First-principles data

compound; space group; functional; result
SrNi2As4; I4/mmm; r²SCAN; "highest zone-centre vibrational wavenumber excluding the longitudinal-optical (LO) shift 273 1/cm; lowest optical phonon frequency 45 1/cm; frequency of Sr vibrating in phase with its periodic images 76 1/cm"
FeCo3Ni4; I4/mmm; r²SCAN; "largest atom-resolved magnetic moment 3.06 Bohr magnetons; net magnetization 1.54 T; spin polarization ratio at the Fermi energy (absolute value) 42 %; magnetic energy difference ΔE = E_other − EFM (lowest-energy other order) 126 meV per magnetic atom"